Simulation summary

1. the transition state of the gas-phase ligand exchange InCl3 + SiH(CH3)3 → InHCl2 + SiCl(CH3)3, singlet path: ωB97X-D3(BJ) In-Cl distance (breaking bond) 2.43 Å, In-Cl Mayer bond order (breaking bond) 0.59, Si-H distance (breaking bond) 1.82 Å, Si-H Mayer bond order (breaking bond) 0.39, In-H distance (forming bond) 1.79 Å, In-H Mayer bond order (forming bond) 0.52